First-principles data

compound; space group; case; functional; remark; surface energy [J m⁻²]
Sn2Ca3O7(100) slab; No. 36; -; r2SCAN; -; 0.96
OsReSi2P(110) slab; No. 60; -; r2SCAN; may be polar; 2.13
WSeS(0001) slab; No. 159; -; r2SCAN+rVV10; -; 0.17
GeIrO4(100) slab; No. 65; -; r2SCAN; -; 1.22
PbICl(211) slab; No. 129; -; r2SCAN+rVV10; -; 0.29
Hf2HgLuN2(10-11) slab; No. 194; -; r2SCAN; -; 1.77
SrCa2Be2ZnSi3; Cmcm; (112) surface; LDA; -; 1.24
Pt6RhGe(213) slab; No. 121; -; r2SCAN; -; 1.65
AlPt2Ti2Sb(100) slab; No. 115; -; r2SCAN; -; 1.84
In3Ni(11-21) slab; No. 164; without spin polarization; RPBE; -; 0.42
Sr15BeO32(201) slab; No. 8; -; r2SCAN; -; 0.68
columbite Nb2MgO6(010) slab; -; -; r2SCAN; -; 1.05